Calculated properties

Compound & Case & Theory & Remark & ETS − E(separated reactants) [eV] & Activation energy Ea referenced to the adsorbed state [eV] \\
\hline
amorphous SiO2 with 4.1 OH per nm² & reaction O-H* + Hf(NMe2)4 → O-Hf(NMe2)3* + HNMe2 (Hf(NMe2)4 = tetrakis(dimethylamido)hafnium) at a full inhibitor layer of acetic acid (bound by AcOH + OH* → C2H3O2* + H2O; 3.4 per nm²), 1.45 nm² cell & optB88-vdW//r2SCAN+rVV10 & not checked against measurements; from a constrained structure, not a true saddle; one patch of a glass that a learned potential made; the slab has a lower form & -0.12 & 1.15 \\